{"compound": "L10 AuCu (110) surface", "system": "6.1 Å slab", "method": "PBEsol", "theoretical band gap [eV]": 0.00}
{"compound": "CuAlSe2", "space_group": "Amm2", "system": "sheet, 1 layer", "method": "LDA+SOC", "DOS within ~0.2 eV of EF [states/eV per atom]": 0.204}